tetragonal HfMn3P2 in I4mm, #107
functional: MACE-MPA-0 (machine-learned potential)
remark: without LO-TO splitting
highest-frequency Γ mode without LO–TO splitting: 320 1/cm

BaPt2As in I-42d, -3% uniaxial strain along [110], other dimensions held
functional: DFT-PBEsol
remark: without LO-TO splitting
highest-frequency Γ mode without LO–TO splitting: 336 1/cm

orthorhombic Mo6B3C in Amm2, #38, (001) biaxial strain, ε = -1%
functional: SevenNet-0 (machine-learned potential)
remark: without LO-TO splitting
highest-frequency Γ mode without LO–TO splitting: 663 1/cm

hexagonal SrZn5 in P6/mmm, #191
functional: DFT-HSE06
remark: without LO-TO splitting
highest-frequency Γ mode without LO–TO splitting: 205 1/cm

tetragonal In3GaAl2Sb6 in P-4m2, #115
functional: DFT-PBEsol
remark: without LO-TO splitting
highest-frequency Γ mode without LO–TO splitting: 314 1/cm

trigonal Zn2SeTe in P3m1, #156
functional: DFT-PBEsol
remark: without LO-TO splitting
highest-frequency Γ mode without LO–TO splitting: 212 1/cm

cubic Ni3Rh in Pm-3m, #221
functional: DFT-r2SCAN
remark: without LO-TO splitting
highest-frequency Γ mode without LO–TO splitting: 265 1/cm

hexagonal Al2Ge in P6_3/mmc, #194
functional: r2SCAN+D3(BJ)
remark: without LO-TO splitting
highest-frequency Γ mode without LO–TO splitting: 421 1/cm